reaction Ru(dmpd)2* → Ru(dmpd)* + dmpd* on Ru(0001), dmpd: 2,4-dimethylpentadienyl
functional: RPBE//rev-vdW-DF2
remark: the path may rise further; only an estimate, as no saddle converged; the reactant is unbound in this method, so this means little
ETS − EIS, with the adsorbed reactant as initial state: 0.36 eV

NH2* → NH* + H* on Rh(100)
functional: optB88-vdW//rev-vdW-DF2
remark: the same calculation in rev-vdW-DF2 missed its lab check
ETS − EIS, with the adsorbed reactant as initial state: 1.18 eV

reaction MoHCp(CO)3* → MoH(CO)3* + (Cp)* on Mo(110) precovered with 9.1 CO per nm², surface cell area 1.75 nm²
functional: rev-vdW-DF2
remark: this method missed its lab check on clean surfaces' barriers; only an estimate, as no saddle converged
ETS − EIS, with the adsorbed reactant as initial state: 5.22 eV
energy of the activated complex relative to the reactant in the gas phase: 1.08 eV

cleavage of one Al–F bond in adsorbed Al(CH3CH(CH2)CH3)F2 to give adsorbed Al(CH3CH(CH2)CH3)F and F on Al-terminated NiAl(100)
functional: optB88-vdW//rev-vdW-DF2
remark: the same calculation in rev-vdW-DF2 missed its lab check
ETS − EIS, with the adsorbed reactant as initial state: 0.39 eV
energy of the activated complex relative to the reactant in the gas phase: -2.37 eV

reaction Ir(MeCp)(cod)* → Ir(cyclo[CCH2CH2CHCHCH2CH2CH])(MeCp)* + H* on Ir(211), cod: 1,5-cyclooctadiene
functional: rev-vdW-DF2
remark: this method missed its lab check; an adsorbate's ring lies on the surface, and has nearly left its metal
ETS − EIS, with the adsorbed reactant as initial state: 0.33 eV

decomposition of chemisorbed or physisorbed CH3CC to surface-bound CH2CC and H on Al/Ru-terminated RuAl(110)
functional: optB88-vdW//rev-vdW-DF2
remark: the same calculation in rev-vdW-DF2 missed its lab check
ETS − EIS, with the adsorbed reactant as initial state: 0.86 eV

dissociation of adsorbed SiCl4 into adsorbed SiCl3 and adsorbed Cl on the Si-terminated (111) surface of CoSi2 precovered with 9.0 Cl per nm², surface cell area 1.12 nm²
functional: RPBE//rev-vdW-DF2
remark: the surface itself rearranges; the barrier may be too high, as the path starts above the reactants' lowest state; the saddle has no imaginary mode on a rigid slab; the layer rearranges into a higher form than its reference, and a lower one may exist; may include a further rebuilding of the surface; the saddle is mainly another motion than the bond's breaking; the reactant is unbound in this method, so this means little
ETS − EIS, with the adsorbed reactant as initial state: 4.30 eV